r²SCAN predicts that an O atom (bonded to 1 In, 1 Ga and 1 Zn; 2.76 Å from the defect) at an O vacancy holding two H (charge 0; as two H on metals; the missing O was bonded to 1 Ga and 2 Zn; nearest metals Zn at 1.7 Å, Ga at 2.2 Å, Zn at 2.6 Å, Zn at 3.3 Å and Ga at 3.7 Å) in low-density amorphous structure of InGaZnO₄ at 5.53 grams per cubic centimetre (remark: not checked against measurements; a learned potential made the glass; includes a lasting rearrangement of the glass; with the core hole its sign may differ) has an O 1s XPS binding energy shift (initial-state approximation) referenced to the mean of all O sites in the defect-free film of -0.10 eV and an initial-state O 1s core-level shift (CLS) from the same atom's binding energy in the pristine structure of 0.16 eV.